Within r2SCAN ΔSCF on r2SCAN+rVV10 geometries, a surface Zr atom (bonded to 6 O, and to Cl of the adsorbate; 1.5 Å below the adsorbate-free surface's top heavy atom; one of 2 alike) beside intact adsorbed SiHCl3 on hydroxylated monoclinic ZrO2(-111) surface (4.5 bridging OH/nm²) (adsorbed at an areal density of 0.75/nm²) (remark: its lab check passed, but had no case like this; its calibration, in a metal, may not carry over; at best metastable, as a reacted form is lower; a bond of the surface opens; less sure for a transition metal in a compound) is found to have an EB(Zr 3d5/2) (adsorbate-free surface E_vac = 0, calibrated to one experimental line) of 186.28 eV. A Zr atom (bonded to 4 Cl, and to 2 N of the surface) of intact adsorbed ZrCl4 on β-Si3N4(10-10) termination carrying 4.5 NH2 + 4.5 NH per nm² (adsorbed at an areal density of 0.76/nm²) was studied in r2SCAN ΔSCF on r2SCAN+rVV10 geometries (remark: its lab check passed, but had no case like this; its calibration, in a metal, may not carry over; less sure for a transition metal in a compound), where its EB(Zr 3d5/2) (adsorbate-free surface E_vac = 0, calibrated to one experimental line) equals 186.24 eV.